First-principles data

According to r2SCAN + spin-orbit coupling, K3TaSe4 (space group Pnma, orthorhombic) has a valence-band spin splitting of 0.00 meV, a spin-splitting parameter α of the valence band of 0.00 eV Å, a conduction band spin-splitting energy of 0.00 meV and a spin-splitting coefficient αCB of 0.00 eV Å. At the r2SCAN + spin-orbit coupling level, Na4GeSe4·14H2O (space group C2) shows a valence-band spin splitting of 55 meV and a conduction band spin-splitting energy of 0.00 meV. According to r2SCAN + spin-orbit coupling, Bi2CdO4 (space group I41/amd) has a valence-band spin splitting of 0.00 meV, a spin-splitting parameter α of the valence band of 0.00 eV Å, a conduction band spin-splitting energy of 0.00 meV and a spin-splitting coefficient αCB of 0.00 eV Å. At the r2SCAN + spin-orbit coupling level, Ag2MgTiS4 (space group I-4, tetragonal) shows a valence-band spin splitting of 16 meV and a conduction band spin-splitting energy of 0.00 meV. According to r2SCAN + spin-orbit coupling, monoclinic silicon arsenide has a valence-band spin splitting of 0.00 meV, a spin-splitting parameter α of the valence band of 0.00 eV Å, a conduction band spin-splitting energy of 0.00 meV and a spin-splitting coefficient αCB of 0.00 eV Å. At the r2SCAN + spin-orbit coupling level, C18H17FO4 (space group P-1, triclinic) shows a valence-band spin splitting of 0.00 meV, a spin-splitting parameter α of the valence band of 0.00 eV Å, a conduction band spin-splitting energy of 0.00 meV and a spin-splitting coefficient αCB of 0.00 eV Å. According to r2SCAN + spin-orbit coupling, Pb4HgF10 (space group R-3m, rhombohedral) has a valence-band spin splitting of 0.00 meV, a spin-splitting parameter α of the valence band of 0.00 eV Å, a conduction band spin-splitting energy of 0.00 meV and a spin-splitting coefficient αCB of 0.00 eV Å. At the r2SCAN + spin-orbit coupling level, BaCa2MgTe4 (space group Cmcm, orthorhombic) shows a valence-band spin splitting of 0.00 meV, a spin-splitting parameter α of the valence band of 0.00 eV Å, a conduction band spin-splitting energy of 0.00 meV and a spin-splitting coefficient αCB of 0.00 eV Å. According to r2SCAN + spin-orbit coupling, LaYTe3 (space group Pnma) has a valence-band spin splitting of 0.00 meV, a spin-splitting parameter α of the valence band of 0.00 eV Å, a conduction band spin-splitting energy of 0.00 meV and a spin-splitting coefficient αCB of 0.00 eV Å. At the r2SCAN + spin-orbit coupling level, C6H6CdN4 (space group P-1, triclinic) shows a valence-band spin splitting of 0.00 meV, a spin-splitting parameter α of the valence band of 0.00 eV Å, a conduction band spin-splitting energy of 0.00 meV and a spin-splitting coefficient αCB of 0.00 eV Å. At the r2SCAN + spin-orbit coupling level, silver aluminum selenide (space group P-4m2, tetragonal) shows a valence-band spin splitting of 0.00 meV, a conduction band spin-splitting energy of 0.00 meV and a spin-splitting coefficient αCB of 0.09 eV Å. According to r2SCAN + spin-orbit coupling, ordered Sr0.5Ca0.5In2O4 (space group R3m, rhombohedral) has a valence-band spin splitting of 12 meV, a spin-splitting parameter α of the valence band of 0.09 eV Å and a conduction band spin-splitting energy of 0.00 meV. According to r2SCAN + spin-orbit coupling, Cs2NaLi2I5 (space group C2/m) has a valence-band spin splitting of 0.00 meV, a spin-splitting parameter α of the valence band of 0.00 eV Å, a conduction band spin-splitting energy of 0.00 meV and a spin-splitting coefficient αCB of 0.00 eV Å. At the r2SCAN + spin-orbit coupling level, RbAg2PSe4 (space group I-42m) shows a valence-band spin splitting of 3 meV, a spin-splitting parameter α of the valence band of 0.12 eV Å, a conduction band spin-splitting energy of 0.00 meV and a spin-splitting coefficient αCB of 0.06 eV Å. According to r2SCAN + spin-orbit coupling, POCl3 (space group Pnma, orthorhombic) has a valence-band spin splitting of 0.00 meV, a spin-splitting parameter α of the valence band of 0.00 eV Å, a conduction band spin-splitting energy of 0.00 meV and a spin-splitting coefficient αCB of 0.00 eV Å. According to r2SCAN + spin-orbit coupling, strontium selenite (space group P21/c, monoclinic) has a valence-band spin splitting of 0.00 meV, a spin-splitting parameter α of the valence band of 0.00 eV Å, a conduction band spin-splitting energy of 0.00 meV and a spin-splitting coefficient αCB of 0.00 eV Å. At the r2SCAN + spin-orbit coupling level, ordered Rb0.25K0.5Li0.25Pb (space group Cmcm, orthorhombic) shows a valence-band spin splitting of 0.00 meV, a spin-splitting parameter α of the valence band of 0.00 eV Å, a conduction band spin-splitting energy of 0.00 meV and a spin-splitting coefficient αCB of 0.00 eV Å. According to r2SCAN + spin-orbit coupling, PbHgCl4 (space group C2/c, monoclinic) has a valence-band spin splitting of 0.00 meV, a spin-splitting parameter α of the valence band of 0.00 eV Å, a conduction band spin-splitting energy of 0.00 meV and a spin-splitting coefficient αCB of 0.00 eV Å. According to r2SCAN + spin-orbit coupling, La3NBr6 (space group Pbca, orthorhombic) has a valence-band spin splitting of 0.00 meV, a spin-splitting parameter α of the valence band of 0.00 eV Å, a conduction band spin-splitting energy of 0.00 meV and a spin-splitting coefficient αCB of 0.00 eV Å. According to r2SCAN + spin-orbit coupling, K4Na2Si6O15 (space group C2/c, monoclinic) has a valence-band spin splitting of 0.00 meV, a spin-splitting parameter α of the valence band of 0.00 eV Å, a conduction band spin-splitting energy of 0.00 meV and a spin-splitting coefficient αCB of 0.00 eV Å. At the r2SCAN + spin-orbit coupling level, ScTaCo2Bi2 (space group Pmn21, orthorhombic) shows a valence-band spin splitting of 12 meV, a spin-splitting parameter α of the valence band of 0.40 eV Å, a conduction band spin-splitting energy of 21 meV and a spin-splitting coefficient αCB of 0.24 eV Å. According to r2SCAN + spin-orbit coupling, olivine-type magnesium thioaluminate has a valence-band spin splitting of 0.00 meV, a spin-splitting parameter α of the valence band of 0.00 eV Å, a conduction band spin-splitting energy of 0.00 meV and a spin-splitting coefficient αCB of 0.00 eV Å. According to r2SCAN + spin-orbit coupling, C13H13N3O5 (space group P-1) has a valence-band spin splitting of 0.00 meV, a spin-splitting parameter α of the valence band of 0.00 eV Å, a conduction band spin-splitting energy of 0.00 meV and a spin-splitting coefficient αCB of 0.00 eV Å. According to r2SCAN + spin-orbit coupling, BaHg2ZnF8 (space group P2/m, monoclinic) has a valence-band spin splitting of 0.00 meV, a spin-splitting parameter α of the valence band of 0.00 eV Å, a conduction band spin-splitting energy of 0.00 meV and a spin-splitting coefficient αCB of 0.00 eV Å.